Simulation summary

## SiH4 on unpassivated, bare Nb(110), coverage 0.81 per nm², reacted: split into SiH (on Nb) and 3 × H (on Nb), 3 Si-H bonds opened
r2SCAN+rVV10 results
shortest bond length between an Si atom of the adsorbate and an Nb atom of the surface: 2.45 Å
shortest bond length between an H atom of the adsorbate and an Nb atom of the surface: 2.00 Å

## SiF3 adsorbate on NbSi2(10-12), Si-terminated
rev-vdW-DF2 results
closest Si(ads)–Nb(surf) contact: 2.65 Å
maximum F-Si bond length within the adsorbate: 1.62 Å